DFT results

According to HSE06, the Ba_{Hf}–Ti_{Hf} pair in m-HfO₂ (charge -1, spin 1/2, about C1 symmetry, nucleus: O with 1 O at 2.04 Å and 3 Hf at 2.11 to 2.23 Å, with the most spin) (remark: this charge is never the stable one) has a ¹⁷O Fermi contact term of -74.6 MHz, an anisotropic part b of the ¹⁷O hyperfine interaction (A∥ = a_iso + 2b) of -97.3 MHz, a CQ(¹⁷O) of -8.44 MHz, an EFG asymmetry parameter η of 0.16, an atomic spin population (Voronoi partitioning) of 0.592 electrons and a s contribution to the site's PAW-sphere spin magnetisation of 0.013 electrons.